Computed values

DFT (r2SCAN) predicts that ReMo$_{4}$S$_{10}$ in Cm, No. 8 (remark: doubtful) has a density of states within about 0.4 eV of the Fermi level of 0.282 states/eV per atom.